DFT results

## ordered Sr$_{0.5}$Ca$_{0.5}$B$_2$C$_2$ in I422
SG4 results
incompressibility: 138 GPa

## Co2 Fe1 In4 in I4/mmm
MACE-MPA-0 (machine-learned potential) results
incompressibility: 94 GPa

## Br4 Cs1 Fr3 I4 in Amm2
PET-MAD-S 1.6 (machine-learned potential) results
incompressibility: 10 GPa

## C2 Mo4 P1 Si1 in P$\bar{6}$m2
GGA-PBEsol results
incompressibility: 242 GPa

## In5PAs3Sb in Imm2
PET-OMAD-S (machine-learned potential) results
incompressibility: 53 GPa

## Nb3 Ni1 in Pm$\bar{3}$n
PET-OMat-S (machine-learned potential) results
incompressibility: 175 GPa

## ordered InSe$_{0.25}$S$_{0.75}$ in Cm
HSE06+D3(BJ) results
incompressibility: 35 GPa

## Ge2 Mg1 Pd1 Y1 in I$\bar{4}$m2
GGA-PBEsol results
incompressibility: 98 GPa